Simulation summary

Sc3HfTi2N6 [No. 12] / r²SCAN / imaginary dielectric function ε2 (interband only) at 3 eV 3.0 / imaginary dielectric function ε2 (interband only) at 5 eV 5.9